Computed values

According to r2SCAN+rVV10, trigonal U2H2IBr3 (P3m1) has a mean Bader effective charge QB of U of 1.88 e, a mean Bader effective charge QB of H of -0.61 e, a mean Bader effective charge QB of I of -0.57 e and a mean Bader effective charge QB of Br of -0.66 e.
According to r2SCAN+rVV10, orthorhombic VMn3Se4 (Cmm2) has a mean Bader effective charge QB of Mn of 1.02 e, a mean Bader effective charge QB of V of 1.10 e and a mean Bader effective charge QB of Se of -1.04 e.
At the DFT (r2SCAN) level, rhombohedral RuLa2Sr (R3m) shows a mean Bader effective charge QB of La of 0.84 e and a mean Bader effective charge QB of Ru of -1.86 e.
At the DFT (r2SCAN) level, orthorhombic AlLa2Si (Amm2) shows a mean Bader effective charge QB of La of 1.20 e, a mean Bader effective charge QB of Al of -0.23 e and a mean Bader effective charge QB of Si of -2.16 e.
At the r2SCAN+rVV10 level, C12H22CoN4O6 (P-1) shows a mean Bader effective charge QB of N of -1.33 e, a mean Bader effective charge QB of H of 0.18 e, a mean Bader effective charge QB of Co of 1.41 e, a mean Bader effective charge QB of C of 0.64 e and a mean Bader effective charge QB of O of -1.28 e.